{"formula": "Mg3In2S6", "sg": "C2", "xc": "r²SCAN", "ion-clamped dielectric constant (r²SCAN)": 6.13}
{"formula": "Ca₃Ni₂O₇", "sg": "No. 36", "xc": "r²SCAN+U", "remark": "the magnetic order is undecided", "magnetic moment [μ_B/atom]": 0.00}
{"formula": "Tl2HfBr6", "sg": "R-3", "xc": "r²SCAN+rVV10", "formation energy [eV atom⁻¹]": -1.36}
{"formula": "K₂Zn₃SiAs₄", "sg": "No. 21", "xc": "HSE", "calculated band gap [eV]": 1.02}
{"formula": "(111) Sc₅Rh₂In₄ surface", "sg": "No. 55", "xc": "r²SCAN", "surface energy [J m⁻²]": 1.44}
{"formula": "hexagonal Sc3In", "sg": "P63/mmc", "xc": "r²SCAN", "modulus of elasticity in shear [GPa]": 43, "modulus of elasticity in tension [GPa]": 106}
{"formula": "(101̄) ZrTi₅N₆ surface", "sg": "No. 12", "xc": "r²SCAN", "WF [eV]": 2.60}
{"formula": "(101̄1) VCrGeC surface", "sg": "No. 164", "case": "no spin", "xc": "r²SCAN", "surface energy [J m⁻²]": 1.78}
{"formula": "CrP₂Se₆", "sg": "No. 146", "xc": "r²SCAN+rVV10", "E_exfol [meV/Å^2]": 17.0, "exfoliation energy E_exf (dispersion term omitted) [meV/Å^2]": 3.33}
{"formula": "rock-salt MnO", "sg": "Fm-3m", "measured": "density 5.45 g/cm³ (298 K), cohesive energy 4.76 eV per atom (cubic, atomization enthalpy at 298 K, thermochemical cycle)", "xc": "r²SCAN", "density ρ [g cm⁻³]": 5.48, "E_coh [eV atom⁻¹]": 4.91}
{"formula": "YSc₃O₆", "sg": "No. 206", "xc": "r²SCAN", "volume per atom [Å³ per atom]": 12.6}
{"formula": "Pd₆SnBi₂", "sg": "No. 107", "xc": "r²SCAN", "density ρ [g cm⁻³]": 11.23, "energy relative to competing phases [meV atom⁻¹]": 23, "E_coh [eV atom⁻¹]": 3.96, "DOS at EF [per eV per atom]": 0.37}